Calculated properties

Q: What does Eliashberg theory (on r²SCAN's linear response, with PBEsol's spin-orbit correction) give for InPt3Ca2 (R-3m) (spin-orbit: if heavy)?
A: The thermodynamic critical field μ₀H_c(T = 0 K) is 0 mT.

Q: What does derived from Eliashberg theory (on r²SCAN's linear response, with PBEsol's spin-orbit correction) give for CdNb12Sb3 (Fm-3) (spin-orbit: if heavy)?
A: The thermodynamic critical field μ₀H_c(T = 0 K) is 670 mT.